Calculated properties

DFT-HSE06 run on TaWGe in P31m, trigonal, vanadium incorporated on the Ta sublattice, 1 in every 9 substituted finished: substitutional energy = 0.65 eV
r2SCAN+D3(BJ) run on In3Al3P4As2 in P3m1, N substituting for P (site 4 of 4), 1 in 12 (remark: doubtful: it includes the strain energy of another functional's geometry) finished: substitutional energy = 0.33 eV
DFT-r2SCAN run on LaW2Si2C in P4/mmm, Al substituting for Si, 1 in 8 finished: substitutional energy = 0.51 eV
vdW-DF3-opt2 run on Hf5Te4 in I4/m, Mo substituting for Hf (12-fold site), 1 in 15 (remark: doubtful: it includes the strain energy of another functional's geometry) finished: substitutional energy = 0.54 eV
r2SCAN+SOC run on Pd5Se2 in P-1, triclinic, S incorporated on the Se sublattice, 1 in every 8 substituted (remark: doubtful: it includes the strain energy of another functional's geometry) finished: substitutional energy = -0.13 eV
r2SCAN+SOC run on Ge3Si5 in I-42m, tetragonal, Al incorporated on the Ge sublattice (site 1 of 2), 1 in every 24 substituted (remark: doubtful: it includes the strain energy of another functional's geometry) finished: substitutional energy = 0.74 eV
r2SCAN+rVV10 run on ZrPt3Se5Te3 in P3m1, trigonal, Br incorporated on the Se sublattice (site 5 of 5), 1 in every 15 substituted finished: substitutional energy = -0.20 eV
DFT (LDA) run on Ga4NP2As in P-4m2, tetragonal, Sn incorporated on the P sublattice, 1 in every 8 substituted (remark: doubtful: it includes the strain energy of another functional's geometry) finished: substitutional energy = 2.05 eV
DFT (LDA) run on TaMo4 in I4/mmm, tetragonal, Nb incorporated on the Mo sublattice (8-fold site), 1 in every 20 substituted (remark: doubtful: it includes the strain energy of another functional's geometry) finished: substitutional energy = -0.26 eV
DFT-HSE06 run on MgZnSSe in Cm, monoclinic, Li incorporated on the Zn sublattice (site 1 of 3), 1 in every 9 substituted (remark: doubtful: it includes the strain energy of another functional's geometry) finished: substitutional energy = 1.09 eV
PET-OMat-S (machine-learned potential) run on Ti2NbCo6Al3 in Pmm2, orthorhombic, Ta incorporated on the Ti sublattice (next to 4 Al and 8 Co), 1 in every 8 substituted finished: substitutional energy = 0.91 eV
PET-OMAD-S (machine-learned potential) run on HfZrMoZn in P4mm, tetragonal, Ti incorporated on the Zr sublattice, 1 in every 8 substituted finished: substitutional energy = 0.07 eV
DFT-r2SCAN run on TiRhCoIn in I-4m2, tetragonal, Mn incorporated on the Co sublattice, 1 in every 8 substituted (remark: doubtful: it includes the strain energy of another functional's geometry) finished: substitutional energy = 0.72 eV
PET-MAD-S 1.6 (machine-learned potential) run on TiMoCN in P-3m1, trigonal, Nb incorporated on the Ti sublattice (next to 6 N), 1 in every 8 substituted finished: substitutional energy = 1.47 eV
DFT-r2SCAN run on ZrPdAs in P31m, trigonal, Ti incorporated on the Zr sublattice, 1 in every 9 substituted finished: substitutional energy = 0.68 eV
r2SCAN+rVV10 run on IrNi3 in P4/mmm, tetragonal, In incorporated on the Ir sublattice, 1 in every 8 substituted finished: substitutional energy = -0.13 eV